Cu2CdGeSeS3 (Cm) by MACE-MPA-0 (machine-learned potential) -> transverse sound velocity v_t of the polycrystalline aggregate 2.207 km s⁻¹, θ_D^el 266.2 K
monoclinic Rb2Cd2OSe2 (C2/m, no. 12) by DFT-PBEsol -> transverse sound velocity v_t of the polycrystalline aggregate 1.649 km s⁻¹, θ_D^el 183.4 K
rhombohedral BaSrLa2CoTe2O12 (R3, no. 146) by hybrid DFT (HSE06) -> transverse sound velocity v_t of the polycrystalline aggregate 2.845 km s⁻¹, θ_D^el 397.3 K
monoclinic Hf2Ti2CrN4 (Cm, no. 8) by SevenNet-l3i5 (machine-learned potential) -> transverse sound velocity v_t of the polycrystalline aggregate 3.301 km s⁻¹, θ_D^el 487.4 K
orthorhombic ordered YNi4Si0.5Ge0.5 (Immm, no. 71) by PET-OMat-S (machine-learned potential) -> transverse sound velocity v_t of the polycrystalline aggregate 2.978 km s⁻¹, θ_D^el 413.0 K
InSeO3F (P-1) by DFT-PBEsol -> transverse sound velocity v_t of the polycrystalline aggregate 2.201 km s⁻¹, θ_D^el 302.0 K
orthorhombic Hf5ZrAlAs2 (Amm2, no. 38) by DFT (r2SCAN) -> transverse sound velocity v_t of the polycrystalline aggregate 2.580 km s⁻¹, θ_D^el 316.9 K
FeCoPt4Ni3 (Cm) by EAM (force field) -> transverse sound velocity v_t of the polycrystalline aggregate 1.850 km s⁻¹, θ_D^el 268.3 K
cubic NiPt3Cu12 (Im-3m, no. 229) by EAM (force field) -> transverse sound velocity v_t of the polycrystalline aggregate 2.134 km s⁻¹, θ_D^el 314.4 K
Sc4AsP2Se (P4/mmm) by MACE-MPA-0 (machine-learned potential) -> transverse sound velocity v_t of the polycrystalline aggregate 3.995 km s⁻¹, θ_D^el 488.3 K
Mg6Zn3HgS2Te8 (Cm) by PET-MAD-S 1.6+D3(BJ) (machine-learned potential) -> transverse sound velocity v_t of the polycrystalline aggregate 1.859 km s⁻¹, θ_D^el 200.7 K
monoclinic AgGaSeS (Pc, no. 7) by SevenNet-0 (machine-learned potential) -> transverse sound velocity v_t of the polycrystalline aggregate 1.736 km s⁻¹, θ_D^el 201.8 K
orthorhombic ordered Cs0.25Rb0.75F2 (Immm, no. 71) by DFT-PBEsol -> transverse sound velocity v_t of the polycrystalline aggregate 1.766 km s⁻¹, θ_D^el 219.1 K
triclinic ordered AgSn0.5Si1.5As3 (P1, no. 1) by DFT-PBEsol -> transverse sound velocity v_t of the polycrystalline aggregate 2.263 km s⁻¹, θ_D^el 264.5 K
monoclinic RhNiPt3 (Cm, no. 8) by MACE-MPA-0 (machine-learned potential) -> transverse sound velocity v_t of the polycrystalline aggregate 2.174 km s⁻¹, θ_D^el 298.0 K
ScPdCu3Ni (R3m) by PET-OMat-S (machine-learned potential) -> transverse sound velocity v_t of the polycrystalline aggregate 2.634 km s⁻¹, θ_D^el 368.7 K